PET-MAD-S 1.6 (machine-learned potential) run on HfPd4Au4 (space group I4/mmm, #139) (remark: without LO-TO splitting) finished: highest phonon wavenumber at q = 0 (without LO–TO splitting) = 174 cm^-1
GGA-PBEsol run on BaMg6Zn4 (space group P-6m2, #187), Sn_Zn (8-fold site), 1 out of 12 finished: electronic density of states near the Fermi level (within about 0.4 eV) = 0.384 states/eV per atom